Calculated properties

HSE06-D3(BJ)//r²SCAN+rVV10 with a CCSD(T) cluster correction gives the etch step (*O)3SiF + HCl(g) + NH3(g) → (*O)2SiClF + *OH + NH3(g) (HCl breaking the Si-O back bond, with NH3 as the proton's relay) on hydroxylated (101) face of α-cristobalite (SiO2) bearing 4.9 Q³ silanols per nm² (simulation box with 1.63 nm² in-plane area) (remark: r2SCAN+rVV10 missed its lab check on barriers; a higher saddle may lie on the way; a proton is already shared or passed in the adsorbed state; the saddle covers only a later part of the step) an energy barrier from the adsorbed reactants to the transition state of 2.23 eV.

rev-vdW-DF2//r²SCAN+rVV10 gives the reaction O-H* + ZrI4 → O-ZrI3* + HI (first ligand exchange) on hydroxylated α-Al2O3(0001) (15.3 bridging OH nm⁻²) (simulation box cross-sectional area: 1.37 nm2) (remark: r2SCAN+rVV10 missed its lab check on barriers; a higher saddle may lie on the way; a lower path may exist) an Ea (from the adsorbed state) of 1.67 eV, a ΔE‡ relative to separated reactants of -0.98 eV and a reverse barrier from the adsorbed products of 0.75 eV.